DFT results

At the DD-PBE0 on HSE06 geometries level, nitrogen substituting for oxygen neighboring a vacant oxygen site in rocksalt magnesium oxide (charge 0, spin 1/2, about C2v symmetry, nucleus: Mg with 5 O at 2.02 to 2.09 Å, with the most spin, mean of 2 alike) shows a ²⁵Mg NQCC of 5.67 MHz and a Voronoi spin population of the atom of 0.141 electrons.